First-principles data

Zr4NiGa in I422 / r²SCAN / absorptive part of the interband relative permittivity at 3 eV: 13 / absorptive part of the interband relative permittivity at 5 eV: 8.8
Ga2AuSe4 in P-42m / r²SCAN+rVV10 / absorptive part of the interband relative permittivity at 0.5 eV: 7.2 / absorptive part of the interband relative permittivity at 0.75 eV: 3.4 / absorptive part of the interband relative permittivity at 1 eV: 2.2 / absorptive part of the interband relative permittivity at 1.25 eV: 2.4 / absorptive part of the interband relative permittivity at 1.5 eV: 1.6 / absorptive part of the interband relative permittivity at 2 eV: 2.5
In6ZrSc in P4/mmm / r²SCAN / absorptive part of the interband relative permittivity at 0.5 eV: 77 / absorptive part of the interband relative permittivity at 0.75 eV: 34 / absorptive part of the interband relative permittivity at 1 eV: 22 / absorptive part of the interband relative permittivity at 1.25 eV: 24 / absorptive part of the interband relative permittivity at 1.5 eV: 26 / absorptive part of the interband relative permittivity at 2 eV: 30
NbHfP in Pnma / r²SCAN / absorptive part of the interband relative permittivity at 0.5 eV: 57 / absorptive part of the interband relative permittivity at 0.75 eV: 40 / absorptive part of the interband relative permittivity at 1 eV: 31 / absorptive part of the interband relative permittivity at 1.25 eV: 26 / absorptive part of the interband relative permittivity at 1.5 eV: 24 / absorptive part of the interband relative permittivity at 2 eV: 24
Ga2VZr6 in P-62m / r²SCAN / absorptive part of the interband relative permittivity at 0.5 eV: 51 / absorptive part of the interband relative permittivity at 0.75 eV: 58 / absorptive part of the interband relative permittivity at 1 eV: 46 / absorptive part of the interband relative permittivity at 1.25 eV: 37 / absorptive part of the interband relative permittivity at 1.5 eV: 31 / absorptive part of the interband relative permittivity at 2 eV: 21
La3Y in I4/mmm / r²SCAN / absorptive part of the interband relative permittivity at 0.5 eV: 93 / absorptive part of the interband relative permittivity at 0.75 eV: 63 / absorptive part of the interband relative permittivity at 1 eV: 52 / absorptive part of the interband relative permittivity at 1.25 eV: 39 / absorptive part of the interband relative permittivity at 1.5 eV: 28 / absorptive part of the interband relative permittivity at 2 eV: 20
PtMgCa in Pnma / r²SCAN / absorptive part of the interband relative permittivity at 3 eV: 8.2 / absorptive part of the interband relative permittivity at 5 eV: 3.4
BaAg3Ga in Imma / r²SCAN / absorptive part of the interband relative permittivity at 0.5 eV: 70 / absorptive part of the interband relative permittivity at 0.75 eV: 47 / absorptive part of the interband relative permittivity at 1 eV: 28 / absorptive part of the interband relative permittivity at 1.25 eV: 23 / absorptive part of the interband relative permittivity at 1.5 eV: 20 / absorptive part of the interband relative permittivity at 2 eV: 16